Calculated properties

## orthorhombic BaNb2O6 (barium metaniobate) (Pbam), (100) face, 9.1 Å thick
HSE06 results
average distance from each atom to its closest neighbor: 1.967 Å
film thickness measured between the outermost atomic centers: 8.297 Å
closest atom–atom distance: 1.787 Å

## monoclinic Bi2Se3O10 (C2/c)
MACE-MPA-0 (machine-learned potential) results
formation enthalpy: -1.13 eV/atom